r2SCAN+rVV10 predicts that the reaction O-H* + InCp → O-In* + CpH (InCp = (cyclopentadienyl)indium) on a-SiO2 (4.1 OH/nm²) (1.45 nm² surface unit cell) (remark: this method missed its lab check on barriers; one patch of a glass that a learned potential made; the adsorbed and transition states count from slightly different forms of the surface; the slab has a lower form) has an activation barrier (from the adsorbed state) of 0.84 eV.
transition-state theory on rev-vdW-DF2//r2SCAN+rVV10 predicts that bis(cyclopentadienyl)ruthenium adsorbed on TiN(111) terminated by a full O overlayer where the next N plane would sit, with one H per three O (0.93 nm² surface unit cell) (remark: not checked against measurements) has a Arrhenius activation energy of molecular desorption (250 °C) of 0.70 eV, a log10 of the rate constant of molecular desorption in s⁻¹ (150 °C) of 8.2, a log10 of the rate constant of molecular desorption in s⁻¹ (250 °C) of 9.8, a log10 of the rate constant of molecular desorption in s⁻¹ (350 °C) of 10.9 and a log10 of the rate constant of molecular desorption in s⁻¹ (450 °C) of 11.7.